Relaxed structures from a DFT study of interstitial Cu at the In core of the 90° Shockley partial in InP (F-43m)

They can include metastable forms and reference structures, such as a clean host or a free molecule. Learned potentials proposed many of the starting structures, and made any amorphous part.

The defect in the dipole's cell (CuIn288P288, net moment 1 μB), relaxed in r2SCAN:
577
Lattice="20.4103 -20.5032 0.021 22.9027 20.5032 -0.0398 0 0 16.707" pbc="T T T"
In 18.695 -13.239 0.011
P 11.417 -10.668 0.022
P 18.674 -10.677 0.007
In 21.087 -9.822 0.006
P 21.137 -7.261 0.004
P 28.302 -7.265 0.003
In 8.946 -6.381 0.013
In 23.546 -6.394 0.003
In 30.703 -6.431 0.021
P 30.778 -3.871 0.004
P 37.691 -3.929 -0.002
P 8.841 -3.824 0.008
P 23.695 -3.835 -0.003
In 3.961 -2.981 0.003
In 18.938 -2.987 -0.002
In 1.107 0.429 0.001
In 8.167 0.404 0.014
P 36.876 2.933 -0.004
P 22.076 2.994 -0.008
P 14.994 3.138 0.001
In 39.285 3.848 -0.023
In 17.388 3.914 0.003
In 24.496 3.867 -0.012
P 17.439 6.45 0.009
P 24.601 6.422 -0.006
P 31.883 6.36 0.036
In 34.307 7.248 -0.006
In 19.835 7.288 -0.001
In 27.024 7.265 -0.001
P 12.646 9.777 -0.008
P 19.84 9.835 0.004
P 27.053 9.827 -0.006
In 15.04 10.623 0.032
In 22.237 10.694 -0.009
In 29.472 10.68 0.006
P 22.183 13.25 -0.014
P 29.436 13.244 -0.017
In 17.389 14.029 -0.004
In 24.586 14.103 -0.021
In 19.635 17.494 -0.029
P 3.531 -0.443 0.051
In 31.876 3.777 0.103
P 15.005 13.168 0.082
In 14.757 0.619 0.155
In 33.178 -3.07 0.264
P 33.93 -0.617 0.877
In 12.21 0.497 1.178
P 36.005 -0.617 1.771
P 12.746 -3.713 1.931
In 12.673 -6.302 2.031
P 30.044 -0.494 1.999
In 25.394 0.448 1.994
In 40.853 0.444 2.049
In 6.722 3.919 2.037
In 9.056 7.288 2.035
P 22.852 20.058 2.049
P 17.62 -17.51 2.096
In 20.026 -16.648 2.099
P 19.91 -14.093 2.096
P 27.072 -14.043 2.071
In 15.027 -13.271 2.101
In 22.312 -13.237 2.095
P 15.037 -10.688 2.095
P 22.284 -10.681 2.091
P 29.448 -10.677 2.081
In 31.86 -9.895 2.09
In 10.216 -9.768 2.115
In 17.463 -9.827 2.097
In 24.681 -9.813 2.092
P 31.848 -7.361 2.091
P 17.52 -7.259 2.1
P 24.721 -7.26 2.088
P 10.233 -7.178 2.099
In 19.946 -6.405 2.094
In 27.122 -6.417 2.086
P 27.228 -3.861 2.076
P 5.221 -3.816 2.104
P 20.103 -3.844 2.098
In 36.52 -3.125 2.103
In 22.529 -2.964 2.082
In 29.626 -3.032 2.088
In 7.639 -2.916 2.131
In 15.281 -2.945 2.057
P 15.953 -0.457 2.125
P 22.951 -0.425 2.062
In 4.764 0.436 2.112
In 18.326 0.43 2.111
P 4.373 2.981 2.072
P 11.354 2.974 2.06
P 18.511 2.987 2.088
P 25.712 2.995 2.064
In 35.545 3.712 2.085
In 28.171 3.823 2.07
In 13.754 3.889 2.094
In 20.909 3.861 2.086
P 35.507 6.316 2.07
P 13.818 6.43 2.092
P 21.006 6.415 2.088
P 28.245 6.393 2.081
In 16.227 7.245 2.098
In 30.68 7.239 2.128
In 23.41 7.283 2.085
P 16.236 9.791 2.116
P 23.437 9.841 2.083
P 30.706 9.823 2.094
In 18.628 10.657 2.093
In 25.848 10.698 2.081
P 18.582 13.209 2.093
P 25.812 13.26 2.071
In 20.968 14.084 2.076
In 28.227 14.126 2.074
P 20.839 16.639 2.059
In 23.224 17.511 2.05
In 34.23 -6.531 2.215
P 7.216 -0.377 2.222
P 33.036 2.879 2.239
P 34.17 -3.998 2.383
In 32.364 0.398 2.635
Cu 10.835 1.122 3.305
P 12.37 -0.462 3.874
In 28.838 0.426 4.038
In 37.11 0.421 3.993
P 13.863 -7.185 4.15
In 11.614 -2.924 4.099
P 26.449 -0.437 4.132
P 39.592 -0.439 4.077
In 39.284 3.836 4.138
P 10.253 6.526 4.141
P 24.443 16.651 4.143
In 19.644 17.527 4.138
P 21.223 -17.518 4.185
In 23.616 -16.652 4.187
P 16.276 -14.105 4.183
P 23.502 -14.1 4.184
In 18.694 -13.247 4.183
In 25.891 -13.235 4.18
P 11.421 -10.68 4.195
P 18.678 -10.686 4.18
P 25.852 -10.687 4.179
In 28.25 -9.864 4.174
In 13.834 -9.774 4.173
In 21.09 -9.829 4.18
P 21.142 -7.271 4.177
P 28.252 -7.325 4.176
In 30.665 -6.585 4.185
In 16.314 -6.37 4.183
In 23.546 -6.398 4.174
In 9.028 -6.253 4.191
P 30.646 -4.065 4.16
P 37.708 -3.901 4.203
P 16.436 -3.803 4.189
P 23.689 -3.843 4.168
P 9.055 -3.64 4.189
In 3.94 -2.985 4.182
In 18.908 -2.968 4.179
In 26.097 -2.982 4.162
P 3.552 -0.441 4.171
P 19.377 -0.437 4.243
In 1.141 0.435 4.156
In 14.762 0.416 4.184
In 21.806 0.441 4.181
P 29.361 2.949 4.181
P 14.927 2.975 4.153
P 22.091 2.992 4.168
P 36.852 2.968 4.157
P 7.82 3.167 4.173
In 17.324 3.84 4.17
In 24.512 3.86 4.156
In 10.203 4.004 4.176
P 17.407 6.393 4.184
P 24.618 6.423 4.166
P 31.879 6.352 4.238
In 34.31 7.232 4.164
In 12.662 7.3 4.176
In 19.805 7.255 4.174
In 27.039 7.282 4.165
P 12.645 9.833 4.177
P 19.827 9.809 4.177
P 27.081 9.852 4.164
In 15.055 10.622 4.211
In 22.224 10.681 4.171
In 29.502 10.731 4.174
P 22.176 13.237 4.164
P 29.507 13.316 4.157
In 17.395 14.051 4.187
In 24.578 14.096 4.157
In 8.405 0.668 4.279
In 31.859 3.768 4.323
P 15.029 13.156 4.258
In 32.937 -3.115 4.462
P 32.256 -0.635 5.106
In 10.995 0.589 5.848
P 30.178 -0.632 5.949
P 36.135 -0.493 6.142
In 29.589 -3.123 6.235
P 7.094 -0.387 6.234
In 40.836 0.433 6.16
In 25.366 0.462 6.249
P 11.425 3.086 6.218
In 28.138 3.856 6.244
P 13.838 6.429 6.25
In 9.056 7.305 6.248
P 25.811 13.252 6.243
In 28.224 14.117 6.24
P 20.841 16.654 6.23
In 23.228 17.525 6.23
P 22.869 20.074 6.201
P 17.601 -17.517 6.269
In 20.014 -16.66 6.272
P 19.901 -14.102 6.274
P 27.071 -14.028 6.292
In 15.069 -13.227 6.271
In 22.306 -13.246 6.274
P 15.053 -10.658 6.257
P 22.277 -10.688 6.271
P 29.449 -10.66 6.271
In 31.858 -9.868 6.292
In 10.218 -9.773 6.282
In 17.479 -9.817 6.266
In 24.673 -9.821 6.265
P 17.532 -7.255 6.257
P 24.708 -7.269 6.266
P 31.849 -7.332 6.297
P 10.232 -7.182 6.277
In 19.956 -6.405 6.263
In 27.112 -6.445 6.267
In 12.674 -6.317 6.265
P 27.194 -3.894 6.262
P 5.216 -3.826 6.261
P 20.11 -3.849 6.256
P 12.75 -3.728 6.266
In 22.534 -2.974 6.259
In 36.508 -3.037 6.273
In 7.626 -2.908 6.255
In 15.258 -2.92 6.3
P 22.959 -0.437 6.265
In 4.687 0.44 6.262
In 18.134 0.434 6.311
P 4.367 2.99 6.266
P 18.487 2.979 6.262
P 25.694 3.007 6.255
In 20.897 3.846 6.252
In 35.636 3.839 6.28
In 6.713 3.936 6.294
In 13.831 3.881 6.254
P 21.001 6.406 6.259
P 28.235 6.418 6.261
P 35.555 6.403 6.256
In 16.237 7.255 6.277
In 23.408 7.272 6.252
In 30.668 7.265 6.303
P 16.244 9.799 6.298
P 23.437 9.833 6.255
P 30.701 9.841 6.269
In 18.638 10.655 6.267
In 25.849 10.689 6.252
P 18.595 13.204 6.265
In 20.974 14.097 6.25
In 34.241 -6.519 6.361
P 15.669 -0.381 6.411
P 33.218 2.937 6.419
P 34.191 -3.982 6.467
In 33.833 0.451 6.813
P 10.532 -0.477 8.089
In 29.131 0.432 8.182
In 37.358 0.397 8.186
P 13.898 -7.236 8.329
P 16.49 -3.845 8.345
In 11.282 -2.957 8.261
In 26.106 -2.958 8.344
P 19.372 -0.453 8.345
P 39.753 -0.451 8.288
P 26.641 -0.432 8.263
In 1.143 0.431 8.345
In 21.776 0.445 8.33
P 36.877 2.935 8.349
P 7.923 3.015 8.337
P 22.075 2.994 8.345
P 29.395 2.976 8.309
In 39.287 3.849 8.329
In 10.284 3.924 8.333
In 24.495 3.868 8.341
P 24.601 6.424 8.347
P 10.253 6.463 8.322
In 34.306 7.248 8.348
In 12.658 7.263 8.34
P 12.651 9.8 8.344
P 27.054 9.83 8.347
In 22.241 10.698 8.345
P 29.439 13.25 8.337
P 22.189 13.255 8.339
In 17.393 14.034 8.349
In 24.593 14.109 8.333
P 24.465 16.666 8.317
In 19.639 17.497 8.324
P 21.213 -17.521 8.363
In 23.601 -16.651 8.372
P 16.278 -14.093 8.364
P 23.506 -14.092 8.364
In 18.696 -13.239 8.364
In 25.881 -13.178 8.366
P 11.417 -10.668 8.376
P 18.675 -10.677 8.359
P 25.869 -10.635 8.36
In 13.843 -9.808 8.353
In 21.089 -9.822 8.36
In 28.274 -9.807 8.359
P 21.139 -7.262 8.357
P 28.303 -7.258 8.36
In 8.949 -6.374 8.367
In 16.338 -6.401 8.35
In 23.548 -6.395 8.357
In 30.706 -6.428 8.376
P 30.78 -3.868 8.358
P 37.694 -3.924 8.35
P 8.851 -3.814 8.361
P 23.697 -3.836 8.35
In 3.971 -2.973 8.36
In 18.937 -2.987 8.35
P 3.582 -0.43 8.384
In 8.149 0.448 8.383
P 15.008 3.111 8.353
In 17.387 3.908 8.356
P 17.446 6.448 8.363
P 31.883 6.36 8.389
In 19.838 7.289 8.351
In 27.024 7.267 8.352
P 19.845 9.838 8.357
In 15.047 10.635 8.386
In 29.473 10.685 8.359
P 15.009 13.179 8.436
In 14.559 0.598 8.54
In 31.875 3.777 8.457
In 33.181 -3.069 8.618
P 33.932 -0.615 9.231
In 12.076 0.6 9.815
P 36.007 -0.618 10.119
P 12.762 -3.731 10.284
In 25.395 0.448 10.345
P 17.62 -17.509 10.448
P 19.909 -14.093 10.45
P 27.077 -14.045 10.432
P 15.037 -10.69 10.448
P 22.284 -10.68 10.446
P 29.449 -10.671 10.442
In 31.861 -9.891 10.448
In 17.463 -9.828 10.449
P 31.849 -7.357 10.447
P 24.721 -7.258 10.445
In 19.947 -6.406 10.447
In 27.123 -6.416 10.445
In 12.675 -6.312 10.384
P 27.229 -3.861 10.431
P 20.104 -3.845 10.449
In 22.529 -2.965 10.434
In 29.627 -3.032 10.443
In 15.287 -2.931 10.409
P 30.046 -0.494 10.352
P 22.953 -0.426 10.41
In 40.861 0.445 10.396
P 4.384 2.983 10.431
P 11.425 3.031 10.398
P 18.51 2.985 10.442
P 25.712 2.995 10.417
In 35.544 3.712 10.438
In 28.171 3.823 10.423
In 6.739 3.915 10.404
In 13.786 3.948 10.415
In 20.906 3.859 10.44
P 35.507 6.315 10.423
P 21.007 6.414 10.441
P 28.244 6.394 10.434
P 13.842 6.478 10.444
In 9.059 7.295 10.406
In 23.41 7.283 10.439
P 23.438 9.842 10.436
P 30.705 9.824 10.447
In 18.638 10.669 10.447
In 25.849 10.699 10.435
P 18.587 13.218 10.446
P 25.813 13.261 10.426
In 20.973 14.09 10.429
In 28.228 14.126 10.431
P 20.842 16.644 10.412
In 23.228 17.514 10.403
P 22.864 20.062 10.386
In 20.025 -16.648 10.452
In 15.027 -13.272 10.454
In 22.312 -13.236 10.451
In 10.214 -9.767 10.468
In 24.68 -9.81 10.452
P 17.521 -7.26 10.451
P 10.232 -7.177 10.454
P 5.226 -3.816 10.46
In 36.52 -3.125 10.455
In 7.647 -2.919 10.49
P 15.913 -0.442 10.459
In 4.773 0.437 10.479
In 18.288 0.429 10.456
In 30.679 7.24 10.481
In 16.249 7.269 10.451
P 16.247 9.811 10.469
In 34.23 -6.529 10.57
P 7.226 -0.379 10.585
P 33.036 2.878 10.592
P 34.17 -3.997 10.739
In 32.366 0.398 10.99
P 12.341 -0.436 12.188
In 37.107 0.42 12.347
In 11.643 -2.897 12.438
P 39.592 -0.438 12.421
In 28.839 0.426 12.391
P 21.219 -17.519 12.538
In 23.613 -16.655 12.54
P 16.275 -14.105 12.537
P 23.502 -14.101 12.538
In 18.692 -13.247 12.536
In 25.893 -13.24 12.538
P 11.42 -10.681 12.547
P 18.676 -10.686 12.533
P 25.852 -10.691 12.536
In 28.251 -9.869 12.537
In 13.834 -9.777 12.526
In 21.087 -9.829 12.534
P 21.141 -7.27 12.53
P 28.252 -7.33 12.534
P 13.865 -7.191 12.503
In 30.665 -6.587 12.542
In 16.314 -6.373 12.533
In 23.544 -6.396 12.529
In 9.03 -6.242 12.545
P 30.645 -4.067 12.515
P 16.438 -3.808 12.537
P 23.688 -3.842 12.522
P 9.068 -3.631 12.547
In 3.937 -2.992 12.536
In 18.907 -2.97 12.53
In 26.096 -2.981 12.516
P 3.537 -0.448 12.519
P 26.449 -0.436 12.485
In 1.131 0.434 12.505
In 14.728 0.408 12.532
In 21.808 0.441 12.526
P 29.361 2.949 12.534
P 14.924 2.976 12.486
P 22.09 2.992 12.522
P 36.85 2.967 12.509
P 7.869 3.116 12.505
In 17.316 3.836 12.521
In 39.282 3.835 12.491
In 10.261 3.943 12.496
In 24.511 3.86 12.509
P 17.41 6.392 12.537
P 24.618 6.422 12.519
P 10.258 6.481 12.489
In 34.309 7.232 12.517
In 12.654 7.294 12.53
In 19.806 7.254 12.528
In 27.039 7.281 12.519
P 12.643 9.829 12.533
P 19.828 9.808 12.531
P 27.081 9.851 12.518
In 22.224 10.68 12.525
In 29.503 10.731 12.527
P 22.174 13.236 12.518
P 29.51 13.315 12.512
In 17.394 14.051 12.54
In 24.575 14.093 12.511
P 24.439 16.648 12.496
In 19.643 17.527 12.491
P 37.707 -3.901 12.557
P 19.381 -0.439 12.573
P 31.879 6.352 12.591
In 15.053 10.62 12.565
P 15.028 13.155 12.612
In 8.341 0.598 12.705
In 31.859 3.768 12.676
In 32.936 -3.115 12.818
P 32.254 -0.636 13.46
In 10.832 0.579 13.94
P 30.176 -0.633 14.304
P 36.133 -0.495 14.496
In 40.826 0.43 14.512
P 17.597 -17.519 14.622
In 20.009 -16.66 14.625
P 19.898 -14.102 14.627
P 27.077 -14.061 14.638
In 15.068 -13.227 14.626
In 22.303 -13.246 14.626
P 15.052 -10.658 14.613
P 22.275 -10.688 14.625
P 29.452 -10.69 14.626
In 31.855 -9.879 14.648
In 10.217 -9.772 14.634
In 17.477 -9.817 14.62
In 24.671 -9.821 14.618
P 17.531 -7.256 14.61
P 24.706 -7.27 14.62
P 10.232 -7.182 14.63
In 19.955 -6.405 14.617
In 27.11 -6.445 14.621
In 12.674 -6.316 14.613
P 27.192 -3.894 14.616
P 5.201 -3.846 14.614
P 20.108 -3.848 14.609
P 12.749 -3.729 14.614
In 29.587 -3.124 14.589
In 22.533 -2.972 14.612
In 36.505 -3.039 14.627
In 7.61 -2.925 14.609
In 15.257 -2.937 14.65
P 6.991 -0.434 14.642
P 22.959 -0.435 14.614
In 4.62 0.426 14.64
In 18.168 0.433 14.645
In 25.366 0.462 14.601
P 4.366 2.983 14.612
P 11.423 3.013 14.559
P 18.484 2.981 14.616
P 25.694 3.007 14.608
In 20.895 3.846 14.606
In 35.635 3.838 14.634
In 6.73 3.896 14.612
In 13.806 3.859 14.579
In 28.138 3.855 14.597
P 13.833 6.411 14.6
P 21 6.404 14.615
P 28.235 6.417 14.615
P 35.555 6.402 14.609
In 16.23 7.247 14.625
In 9.066 7.268 14.595
In 23.406 7.269 14.606
P 23.433 9.828 14.61
P 30.701 9.84 14.622
In 18.633 10.651 14.619
In 25.845 10.682 14.605
P 18.591 13.2 14.619
P 25.802 13.242 14.597
In 20.97 14.094 14.604
In 28.215 14.103 14.592
P 20.836 16.651 14.584
In 23.222 17.521 14.583
P 22.857 20.071 14.55
P 31.847 -7.342 14.653
In 34.238 -6.525 14.716
P 15.713 -0.401 14.725
In 30.668 7.264 14.657
P 16.24 9.793 14.651
P 34.189 -3.986 14.821
P 33.217 2.937 14.772
In 33.829 0.449 15.168
P 10.537 -0.489 16.29
In 29.129 0.433 16.535
In 37.355 0.395 16.544
In 11.261 -2.948 16.595
P 39.75 -0.453 16.644
P 26.638 -0.431 16.618
In 10.236 3.863 16.641
P 21.209 -17.52 16.714
In 23.6 -16.652 16.716
P 16.278 -14.093 16.719
P 23.504 -14.094 16.714
In 25.882 -13.189 16.704
P 25.869 -10.644 16.707
In 13.842 -9.804 16.708
In 28.274 -9.816 16.705
P 13.895 -7.23 16.683
In 16.337 -6.403 16.705
P 16.49 -3.846 16.7
In 26.104 -2.956 16.697
P 19.382 -0.453 16.695
In 21.785 0.445 16.684
P 7.886 2.972 16.685
P 29.395 2.977 16.663
P 10.254 6.411 16.678
In 12.652 7.237 16.689
P 24.456 16.659 16.67
